We ran HSE06 on a Rh-on-Al substitution in α-Al2O3 (R-3c) (charge +1, spin 1/2, about C1 symmetry, nucleus: O with 3 Al at 1.86 to 2.01 Å and 1 Rh at 1.94 Å, 1.94 Å from the atom with the most spin) and found that its oxygen-17 hyperfine interaction tensor eigenvalue closest to zero is 3.62 MHz, its ¹⁷O principal hyperfine coupling constant (middle by magnitude) is 5.81 MHz, its largest-magnitude principal value of the ¹⁷O hyperfine tensor is -31.8 MHz and its A_iso^core(¹⁷O) is 8.40 MHz.
We ran HSE06 on a pair made of a Zr-on-Hf substitution and a N-on-O substitution in baddeleyite-type HfO2 (charge 0, spin 1/2, on the O site with 3 Hf at a mean 2.08 Å, about C1 symmetry, nucleus: O with 3 Hf at 2.04 to 2.14 Å, 2.8 Å from the atom with the most spin) (remark: this charge is never the stable one) and found that its oxygen-17 hyperfine interaction tensor eigenvalue closest to zero is -3.44 MHz, its ¹⁷O principal hyperfine coupling constant (middle by magnitude) is -3.70 MHz, its largest-magnitude principal value of the ¹⁷O hyperfine tensor is -19.2 MHz and its A_iso^core(¹⁷O) is 4.18 MHz.